{"compound": "silver(I) selenate", "space_group": "Fd-3m, no. 227", "method": "HSE06", "calculated min. direct gap [eV]": 1.99}